hexagonal Be2Ru (space group P6_3/mmc, No. 194) was studied in r2SCAN, where its rigidity modulus equals 137 GPa and its Young's modulus (Y) equals 338 GPa.